{"formula": "Fe2PtNi9", "sg": "P4/mmm", "xc": "MACE-MPA-0 (machine-learned potential)", "cell volume per atom [Å³/atom]": 11.5}
{"formula": "Fe3Au2", "sg": "P4/mmm, tetragonal", "xc": "r2SCAN", "density of states N(E) averaged over approximately EF ± 0.2 eV [states/eV per atom]": 0.652, "DOS spin polarization near EF [%]": -59.23, "maximum local spin moment [μB]": 3.258}
{"formula": "Ba2Pd3P3", "sg": "Immm", "case": "on the lattice of Ba2Pd3As3", "xc": "vdW-DF3-opt1", "density of states N(E) averaged over approximately EF ± 0.4 eV [states/eV per atom]": 0.415}
{"formula": "CrRuP", "sg": "Pnma, orthorhombic", "case": "ε_biax = +2.4% in the (001) plane", "xc": "HSE06", "magnetization M [μB per atom]": 0.00}